Calculated properties

According to B2GP-PLYP-D3(BJ)//ωB97X-D3(BJ), the gas-phase ion-pair formation e⁻ + HfCl3(hmds) → HfCl2(hmds)⁺ (rearranged) + Cl⁻ + e⁻ (hmds: bis(trimethylsilyl)amido) (remark: not checked against measurements) has a thermodynamic threshold energy at 0 K of 7.17 eV.
According to B2GP-PLYP-D3(BJ)//ωB97X-D3(BJ), the gas-phase dissociative ionization e⁻ + MnCp(CO)(N2) → MnCp(CO) + N2⁺ + 2 e⁻ (remark: not checked against measurements; a ground state's spin is unsure; spin-contaminated) has a thermodynamic threshold energy at 0 K of 16.01 eV.
According to PBE0-D3(BJ)//ωB97X-D3(BJ), the gas-phase dissociative ionization e⁻ + SiI(NMe2) → SiI + NMe2⁺ (rearranged) + 2 e⁻ (remark: not checked against measurements) has a thermodynamic threshold energy at 0 K of 9.66 eV.
According to B2GP-PLYP-D3(BJ)//ωB97X-D3(BJ), the gas-phase ion-pair formation e⁻ + BMe2(tBu) → BMe2⁺ + tBu⁻ + e⁻ (remark: not checked against measurements) has a thermodynamic threshold energy at 0 K of 10.03 eV.
According to ωB97M-V//ωB97X-D3(BJ), the gas-phase ion-pair formation e⁻ + SbCl2(SMe) → SbCl2⁻ + SMe⁺ (rearranged) + e⁻ (remark: not checked against measurements; a ground state's spin is unsure) has a thermodynamic threshold energy at 0 K of 8.47 eV.
According to B2GP-PLYP-D3(BJ)//ωB97X-D3(BJ), the electron-induced loss of a singly charged fluorine cation from gas-phase MoF5(NiPr2) leaving neutral MoF4(NiPr2) and 2 free electrons (remark: not checked against measurements) has a thermodynamic threshold energy at 0 K of 20.83 eV.
According to r²SCAN-D4//ωB97X-D3(BJ), the gas-phase EI fragmentation pathway W(PF3)4 + e⁻ → [W(PF3)3]⁺ + PF3 + 2e⁻ (remark: not checked against measurements) has a thermodynamic threshold energy at 0 K of 10.03 eV.
According to CCSD(T)//ωB97X-D3(BJ), the gas-phase dissociative electron attachment e⁻ + Rh(CO)(PMe3) → Rh(CO)⁻ + PMe3 (remark: not checked against measurements) has a thermodynamic threshold energy at 0 K of 0.44 eV.
At the r²SCAN-D4//ωB97X-D3(BJ) level, the gas-phase dissociative ionization e⁻ + S(OEt)2 → S(OEt)⁺ + OEt + 2 e⁻ (remark: not checked against measurements; a structure keeps a stray imaginary mode) shows a thermodynamic threshold energy at 0 K of 10.98 eV.
At the CCSD(T)//ωB97X-D3(BJ) level, the gas-phase ion-pair formation e⁻ + Htriaz → (CH3)2CHNNNH⁻ + iPr⁺ + e⁻ (parent molecule: 1,3-diisopropyltriazene) (remark: not checked against measurements) shows a thermodynamic threshold energy at 0 K of 8.80 eV.
According to ωB97M-V//ωB97X-D3(BJ), the gas-phase dissociative ionization e⁻ + Te(NMe2) → Te + NMe2⁺ (rearranged) + 2 e⁻ (remark: not checked against measurements) has a thermodynamic threshold energy at 0 K of 7.59 eV.
At the CCSD(T)//ωB97X-D3(BJ) level, the fragmentation of an isolated PtBr2(CO)2 molecule into PtBr2(CO)⁻ and CO upon electron attachment (remark: not checked against measurements) shows a thermodynamic threshold energy at 0 K of -1.53 eV.
At the ωB97M-V//ωB97X-D3(BJ) level, the gas-phase dissociative electron attachment e⁻ + CuF(hfac) → Cu(hfac)⁻ + F (hfac: hexafluoroacetylacetonato) (remark: not checked against measurements) shows a thermodynamic threshold energy at 0 K of 2.14 eV.
According to CCSD(T)//ωB97X-D3(BJ), the gas-phase dissociative electron attachment e⁻ + MoOCl(OiPr) → MoOCl⁻ + OiPr (remark: not checked against measurements; some of this molecule's thresholds have a large triples correction; a ground state's spin is unsure) has a thermodynamic threshold energy at 0 K of 2.79 eV.
At the B2GP-PLYP-D3(BJ)//ωB97X-D3(BJ) level, the gas-phase ion-pair formation e⁻ + Mn(EtCp)(OH) → Mn(EtCp)⁺ + OH⁻ + e⁻ (remark: not checked against measurements) shows a thermodynamic threshold energy at 0 K of 9.01 eV.
According to CCSD(T)//ωB97X-D3(BJ), the gas-phase dissociative ionization e⁻ + Mo(CO)(PMe3) → Mo(CO) + PMe3⁺ + 2 e⁻ (remark: not checked against measurements; some of this molecule's thresholds have a large triples correction) has a thermodynamic threshold energy at 0 K of 9.59 eV.
At the B2GP-PLYP-D3(BJ)//ωB97X-D3(BJ) level, the gas-phase dissociative electron attachment e⁻ + CoF(iPr-amd) → Co(iPr-amd) + F⁻ (iPr-amd: N,N'-diisopropylacetamidinato) (remark: not checked against measurements; spin-contaminated; an electronic state is unsure) shows a thermodynamic threshold energy at 0 K of 2.66 eV.
According to B2GP-PLYP-D3(BJ)//ωB97X-D3(BJ), the gas-phase dissociative electron attachment e⁻ + Se(NH2)(NHtBu) → Se(NHtBu) + NH2⁻ (remark: not checked against measurements) has a thermodynamic threshold energy at 0 K of 1.49 eV.
According to CCSD(T)//ωB97X-D3(BJ), the gas-phase dissociative ionization e⁻ + Mg(EtCp)(OH) → Mg(OH) + EtCp⁺ + 2 e⁻ (remark: not checked against measurements; a ground state's spin is unsure) has a thermodynamic threshold energy at 0 K of 11.53 eV.
At the B2GP-PLYP-D3(BJ)//ωB97X-D3(BJ) level, the gas-phase dissociative electron attachment e⁻ + GaMe3(PH3) → GaMe2(PH3)⁻ (as loosely held pieces) + CH3 (remark: not checked against measurements) shows a thermodynamic threshold energy at 0 K of 2.46 eV.
According to r²SCAN-D4//ωB97X-D3(BJ), the gas-phase ion-pair formation e⁻ + Ti(OMe)3(OSiMe3) → Ti(OMe)3⁺ + OSiMe3⁻ + e⁻ (remark: not checked against measurements) has a thermodynamic threshold energy at 0 K of 8.51 eV.
At the r²SCAN-D4//ωB97X-D3(BJ) level, the gas-phase dissociative electron attachment e⁻ + CuCp(NH3) → Cu(NH3)⁻ (as loosely held pieces) + Cp (remark: not checked against measurements) shows a thermodynamic threshold energy at 0 K of 2.38 eV.
According to ωB97M-V//ωB97X-D3(BJ), the gas-phase ion-pair formation e⁻ + SiH(NMe2)2 → SiH(NMe2)⁻ + NMe2⁺ (rearranged) + e⁻ (remark: not checked against measurements) has a thermodynamic threshold energy at 0 K of 7.84 eV.
At the ωB97M-V//ωB97X-D3(BJ) level, the gas-phase ion-pair formation e⁻ + CrO2(OH)(OtBu) → CrO2(OtBu)⁺ + OH⁻ + e⁻ (remark: not checked against measurements) shows a thermodynamic threshold energy at 0 K of 11.13 eV.
According to r²SCAN-D4//ωB97X-D3(BJ), the gas-phase ion-pair formation e⁻ + TiF3(NMe2) → TiF3⁻ + NMe2⁺ (rearranged) + e⁻ (remark: not checked against measurements) has a thermodynamic threshold energy at 0 K of 8.41 eV.
At the r²SCAN-D4//ωB97X-D3(BJ) level, the gas-phase dissociative ionization e⁻ + Ni(allyl)(hfac) → Ni(allyl) + hfac⁺ (rearranged) + 2 e⁻ (hfac: hexafluoroacetylacetonato) (remark: not checked against measurements) shows a thermodynamic threshold energy at 0 K of 15.38 eV.
According to CCSD(T)//ωB97X-D3(BJ), dissociative electron attachment to gas-phase BH2(NiPr2) yielding BH(NiPr2)⁻ + H (remark: not checked against measurements) has a thermodynamic threshold energy at 0 K of 4.45 eV.
According to r²SCAN-D4//ωB97X-D3(BJ), the gas-phase dissociative electron attachment e⁻ + NiCl2(tmeda) → NiCl2⁻ + tmeda (tmeda: tetramethylethylenediamine) (remark: not checked against measurements) has a thermodynamic threshold energy at 0 K of -0.32 eV.
According to ωB97M-V//ωB97X-D3(BJ), the gas-phase dissociative electron attachment e⁻ + FeCpMe(CO)2 → FeCpMe(CO)⁻ + CO (remark: not checked against measurements; the double hybrid and the other functionals disagree) has a thermodynamic threshold energy at 0 K of 0.14 eV.
At the ωB97M-V//ωB97X-D3(BJ) level, dissociative electron ionisation of an isolated WF5(NiPr2) molecule into WF4(NiPr2)⁺, atomic fluorine and 2 outgoing electrons (remark: not checked against measurements) shows a thermodynamic threshold energy at 0 K of 11.75 eV.